Simulation summary

Calculations on intermetallic Au3Bi (space group Fm-3m) with PBEsol (remark: doubtful) yield a density of electronic states g(E) within roughly 0.2 eV on either side of the Fermi level of 0.417 states/eV per atom.

Calculations on B1 TaC with r²SCAN (remark: without LO-TO splitting) yield a top zone-centre optical mode of 534 1/cm.

With r²SCAN, we obtain for MgZnCr3O8 (magnesium zinc chromium oxide) (space group P6_3mc) a magnetic moment per atom of 0.46 μB per atom.

Calculations on Mg2CdZnO4 (magnesium cadmium zinc oxide) (space group Pm) with PBEsol+D3 (remark: doubtful: it includes the strain energy of another functional's geometry) yield a formation energy per atom of -2.00 eV per atom.